Formula & System & Method & Remark & Nuclear quadrupole coupling constant C_Q of ⁷¹Ga [MHz] \\
\hline
amorphous InGaZnO$_{4}$ generated with a cooling rate of 270 K/ps & Ga atom (bonded to 4 O; 3.64 Å from the defect) at an O vacancy holding two H (charge +2; as one H on metal and a hydroxyl; the missing O was bonded to 2 In and 2 Ga; nearest metals Ga at 1.8 Å, In at 2.0 Å, Ga at 2.4 Å, In at 2.6 Å and In at 3.7 Å) & HSE06 on r2SCAN geometries & such values missed their lab check; a learned potential made the glass & -19.3 \\